| formula | symmetry | theory | average volume per atom [Å^3/atom] |
|---|---|---|---|
| tetragonal sodium lanthanum titanate | P4/mmm | PBEsol | 11.6 |